{"compound": "SnGeSi", "space_group": "Imm2, No. 44", "method": "HSE", "computed minimum direct energy gap [eV]": 0.620}
{"compound": "NbTaHfC₃", "space_group": "P4mm, No. 99", "method": "PET-OMat-S (machine-learned potential)", "remark": "without LO-TO splitting", "highest optical phonon frequency at Γ [cm-1]": 620}
{"compound": "ordered SnSi₁.₅Ge₀.₅C₂", "space_group": "R3m, No. 160", "system": "at p = 6 GPa", "method": "HSE", "density of electronic states g(E) within roughly 0.2 eV on either side of the Fermi level [states/eV per atom]": 0.086}
{"compound": "ordered Mg₀.₂₅Zn₀.₇₅F₂", "space_group": "Immm, No. 71", "method": "r²SCAN", "remark": "doubtful", "hole effective mass m_h* harmonically averaged over directions [m₀]": 2.401}
{"compound": "LaH₂I", "space_group": "R-3m, No. 166", "method": "r2SCAN+D3(BJ)", "minimum optical phonon frequency ω_min at the Γ point (imaginary modes negative) [cm-1]": 36.07}
{"compound": "MgZn₂Rh₄Ti", "space_group": "P4/mmm, No. 123", "system": "with the lattice vectors of TiRh₄Zn₂Al", "method": "r²SCAN", "phonon contribution to the basal-plane electrical resistivity at 300 K [μΩ·cm]": 8.533, "e-ph resistivity at 300 K (I ∥ c) [μΩ·cm]": 8.530, "electron-phonon coupling strength λ": 0.186, "electron mean free path at 300 K [nm]": 16.18}
{"compound": "InK₂H₅", "space_group": "P4/mmm, No. 123", "method": "HSE", "remark": "without LO-TO splitting", "highest optical phonon frequency at Γ [cm-1]": 1401}
{"compound": "SnBaS₃", "space_group": "R-3c, No. 167", "method": "HSE", "cell volume per atom [Å³/atom]": 25.1}
{"compound": "AuNO₂F₆", "space_group": "P2/m, No. 10", "method": "PBEsol+D3(BJ)", "minimum optical phonon frequency ω_min at the Γ point (imaginary modes negative) [cm-1]": 15.64}
{"compound": "PbIn₂I₅Cl", "space_group": "P1, No. 1", "method": "r²SCAN", "direction-averaged optical dielectric constant": 5.029, "orientationally averaged refractive index in the long-wavelength limit": 2.243}
{"compound": "Cu₂PdFe", "space_group": "P4mm, No. 99", "method": "PBEsol+DMFT", "long-time d-shell moment in the paramagnet (maximum over sites) [Bohr magnetons]": 2.610, "largest instantaneous d-shell magnetic moment [Bohr magnetons]": 2.786}
{"compound": "orthorhombic CsPbBr3", "space_group": "Pnma", "system": "-1.6% uniaxial strain along [010]", "method": "DD-r2SCANH", "computed minimum direct energy gap [eV]": 4.930}